DFT results

Calculations on the (001) surface of Fe2Pd8Al [C2/m] (11.6 Å film) with r2SCAN meta-GGA yield a DOS near EF (about ±0.2 eV) of 0.596 states/eV per atom, a spin polarization near the Fermi level of -43.57 % and a largest atomic spin magnetic moment of 3.575 μB.
Calculations on a (10-10) slab of CsVMo2O8 (~15 Å thick, outermost Mo replaced by Cr) with DFT (PBEsol) yield a DOS near EF (about ±0.2 eV) of 0.256 states/eV per atom, a spin polarization near the Fermi level of 99.98 % and a largest atomic spin magnetic moment of 1.273 μB.
Calculations on the (110) surface of Sc2Ag3 [I4/mmm] (7.4 Å film) with HSE06 hybrid DFT yield a DOS near EF (about ±0.2 eV) of 0.727 states/eV per atom.
Calculations on the (110) surface of Ni3ZnAl2 [P4/mmm] (8.1 Å film) with r²SCAN+rVV10 yield a DOS near EF (about ±0.2 eV) of 0.462 states/eV per atom.
Calculations on a (001) slab of LaPd4Sn6 (around 10 Å in thickness, indices relative to the ordered structure's axes, outermost Sn exchanged for Pb) with N12 yield a DOS near EF (about ±0.2 eV) of 0.481 states/eV per atom.
Calculations on the (10-11) surface plane of CuGaSn [R-3m] (film thickness 11.0 Å) with r2SCAN meta-GGA yield a DOS near EF (about ±0.2 eV) of 0.313 states/eV per atom.
With DFT (PBEsol), we obtain for the (0 0 1) surface plane of HfPdAu2 [Pmmn] (film thickness 15.0 Å) a DOS near EF (about ±0.2 eV) of 0.549 states/eV per atom.
Calculations on a (100) slab of ScAlGe (with a thickness of about 8 Å, orientation given in the ordered crystal's own axes) with HSE06 hybrid DFT yield a DOS near EF (about ±0.2 eV) of 0.343 states/eV per atom.
Calculations on a (110) slab of ScSbSe (with a thickness of about 11 Å, orientation given in the ordered crystal's own axes) with MS-B86bl yield a DOS near EF (about ±0.2 eV) of 0.418 states/eV per atom.
Calculations on the (11-20) surface plane of Zr2WVC4 [R3m] (film thickness 4.7 Å) with HSE06 hybrid DFT yield a DOS near EF (about ±0.2 eV) of 0.306 states/eV per atom.
With HSE06 hybrid DFT, we obtain for the (0 0 1) surface plane of Ta5Sb4 [I4/m] (film thickness 7.0 Å) a DOS near EF (about ±0.2 eV) of 0.592 states/eV per atom.
With HISS, we obtain for the (100) surface of LaGe [Cmcm] (11.3 Å film) a DOS near EF (about ±0.2 eV) of 0.579 states/eV per atom.
Calculations on the (0 0 1) surface plane of B1 neptunium monosulfide (film thickness 5.4 Å) with DFT (PBEsol) yield a DOS near EF (about ±0.2 eV) of 3.968 states/eV per atom, a spin polarization near the Fermi level of 85.59 % and a largest atomic spin magnetic moment of 3.499 μB.
With r²SCAN+D3(BJ), we obtain for the (111) surface of Sc6In2O [Fm-3m] (10.3 Å film) a DOS near EF (about ±0.2 eV) of 1.273 states/eV per atom.
With r2SCAN meta-GGA, we obtain for the (110) surface of Y5InSe4 [I4/m] (12.9 Å film) a DOS near EF (about ±0.2 eV) of 0.362 states/eV per atom.
Calculations on a (101) film of PtIn2 (about 11 Å thick, with Cd for the outermost In) with DFT (PBEsol) yield a DOS near EF (about ±0.2 eV) of 0.495 states/eV per atom.